First-principles data

CrTiCN in P-1, neutral Ti monovacancy (V$_{Ti}$) (next to 2 C and 4 N), 32-atom simulation cell by DFT (PBEsol) (remark: doubtful: the cells may be in different spin or electronic states, so their differences needn't come from the stated change) → density of states within about 0.4 eV of the Fermi energy 0.473 states/eV per atom, spin polarization near the Fermi level -12.03 %, total spin magnetic moment of the cell 0.300 μB, maximum site-projected spin moment 1.495 μB
HfZr$_{2}$Cu intermetallic in P4/mmm, Ta dopant on a Hf site (Ta$_{Hf}$), on 1 of 8 sublattice sites by hybrid DFT (HSE06) → density of states within about 0.4 eV of the Fermi energy 0.672 states/eV per atom